Simulation summary

We ran HSE06 on a (001)-oriented surface of AgNiF<sub>3</sub> (space group No. 63) (outermost layer a half layer of AgF, subsurface F, from the bulk band edges) and found that its ionization energy is 7.95 eV.
We ran r2SCAN+rVV10 on a (001)-oriented surface of Cd<sub>2</sub>GeSiAs<sub>4</sub> (space group No. 82) (outermost layer a half layer of As, subsurface CdSi, from the bulk band edges) and found that its ionization energy is 5.28 eV.
We ran r2SCAN on a (001)-oriented surface of Ag<sub>2</sub>MnCr<sub>2</sub>Se<sub>6</sub> (space group No. 12) (outermost layer a half layer of Ag, subsurface 3 Se, from the bulk band edges) and found that its ionization energy is 4.02 eV.
When a (110)-oriented surface of Sr<sub>4</sub>CaO<sub>5</sub> (space group No. 87) (outermost layer SrO, subsurface SrO, from the bulk band edges) is calculated with HSE06, the ionization energy is 4.57 eV.